Simulation summary

Au3Sn2Sb (space group #15), (001) surface plane, 9.5 Å slab; r2SCAN; surface energy: 0.61 J m⁻²
Mo3IrPt2 (space group #10), (001) surface plane, 13.3 Å slab; LDA (remark: doubtful: it includes the strain energy of another functional's geometry); surface energy: 2.96 J m⁻²
CoRhF6 (space group R-3), (11-20) surface, 5.0 Å film; HSE06 (remark: doubtful: it includes the strain energy of another functional's geometry); surface energy: 0.50 J m⁻²
Pt2Sn (space group I4/mmm), (100) surface, 9.8 Å film; PET-MAD-S 1.6 (machine-learned potential); surface energy: 1.47 J m⁻²
Hf5C4N (space group #87), (001) surface plane, 6.9 Å slab; r2SCAN; surface energy: 1.87 J m⁻²
La2NiGaSi2 (space group #44), (100) surface plane, 8.3 Å slab; AM05 (remark: doubtful: it includes the strain energy of another functional's geometry); surface energy: 1.39 J m⁻²
Rb2LiVS4 (space group #70), (010) surface plane, 6.5 Å slab; HSE06; surface energy: 0.17 J m⁻²
HfZrBi (space group #107), (110) surface plane, 13.2 Å slab; HSE06 (remark: doubtful: it includes the strain energy of another functional's geometry); surface energy: 1.33 J m⁻²